Computed values

MS-B86bl run on orthorhombic ordered PtGe0.5Sn0.5 (No. 59), (1 0 0) facet, film thickness 6.0 Å finished: near-Fermi-level density of states (DOS, window half-width ≈ 0.2 eV) = 0.375 states/eV per atom